{"formula": "NiCu₄", "sg": "No. 87", "xc": "HSE06", "formation energy [eV atom⁻¹]": 0.05}